{"compound": "MgSiO₃ post-perovskite", "space_group": "No. 63", "system": "-1% [010] uniaxial strain", "method": "DD-r²SCANH", "calculated E_g (direct) [eV]": 9.088, "experimental value": "unstrained MgSiO3 (enstatite, Pbca): band gap = 8.8 eV (300 K, normal-incidence specular reflectance)"}
{"compound": "NbIn₃", "space_group": "No. 69", "method": "PBEsol+DMFT", "maximum PM-phase persistent d-shell moment [μ_B]": 0.113, "highest instantaneous on-site magnetic moment of the d electrons [μ_B]": 1.770, "m*/m_band": 1.135}
{"compound": "TiRu₂CN₂", "space_group": "No. 8", "system": "using the TiMo₂CN₂ cell parameters", "method": "rev-vdW-DF2", "calculated bandgap energy [eV]": 0.00}
{"compound": "MnCo₃", "space_group": "No. 221", "method": "r²SCAN+SOC", "calculated bandgap energy [eV]": 0.00}
{"compound": "Cd₃In₂GaBi₃S₃", "space_group": "No. 8", "method": "MACE-MPA-0 (machine-learned potential)", "Voigt–Reuss–Hill shear modulus [GPa]": 12.02, "Young's modulus E in the Hill approximation [GPa]": 32.87, "isotropic Poisson ratio (VRH)": 0.368, "v_L (polycrystal) [km s⁻¹]": 3.102, "v_t (polycrystal) [km s⁻¹]": 1.418, "θ_D from elastic constants [K]": 150.7}
{"compound": "Sr₂CdSi", "space_group": "No. 38", "method": "DFT-PBEsol", "N(E) within ~0.2 eV of E_F [states/eV per atom]": 0.703, "Fermi-surface average of v_F [10⁵ m/s]": 2.291, "Voigt–Reuss–Hill shear modulus [GPa]": 20.20, "Young's modulus E in the Hill approximation [GPa]": 50.68, "Drude ħω_p (rms average over x, y and z) [eV]": 1.940, "bulk resistivity × MFP, directional mean [10⁻¹⁶ Ω m²]": 35.99}
{"compound": "InGaAlSbP4", "space_group": "Pm", "method": "DFT (LDA)", "ΔE_f [eV/atom]": -0.13}
{"compound": "Ti₂V₂Ru", "space_group": "No. 166", "method": "RPA@r²SCAN", "ΔE_f [eV/atom]": -0.18}
{"compound": "CaMgAl", "space_group": "No. 189", "method": "HSEsol", "calculated bandgap energy [eV]": 0.00}
{"compound": "CuAgGa₄As₂S₄", "space_group": "No. 21", "method": "DFT (LDA)", "ΔE_f [eV/atom]": -0.49}
{"compound": "Al5Ge3", "space_group": "P1", "method": "MS-PBEl", "remark": "doubtful: it includes the strain energy of another functional's geometry", "ΔE_f [eV/atom]": 0.13}
{"compound": "LuScB2O6", "space_group": "R-3", "system": "+1% uniaxial strain along [0001], other dimensions held", "method": "DFT (r2SCAN)", "strain-induced change in total energy [meV per atom]": 0.646, "uniaxial stress (tension positive) [GPa]": 1.937}
{"compound": "Zn₆S₅Se", "space_group": "No. 160", "method": "r²SCAN+D3(BJ)-ATM", "calculated bandgap energy [eV]": 2.17}
{"compound": "Ti₃VSi₂", "space_group": "No. 65", "method": "DFT (r2SCAN)", "N(E) within ~0.2 eV of E_F [states/eV per atom]": 0.714, "Drude ħω_p (rms average over x, y and z) [eV]": 3.395, "bulk resistivity × MFP, directional mean [10⁻¹⁶ Ω m²]": 13.21}
{"compound": "CdInPS", "space_group": "R3m", "system": "+2.4% uniaxial strain along [0001], other dimensions held", "method": "PET-OMAD-S (machine-learned potential)", "strain-induced change in total energy [meV per atom]": 4.785, "uniaxial stress (tension positive) [GPa]": 2.513}
{"compound": "Ca₅NbO₆", "space_group": "No. 12", "system": "-1.2% [100] uniaxial strain", "method": "PET-OMat-S (machine-learned potential)", "average volume per atom [A^3/atom]": 13.5}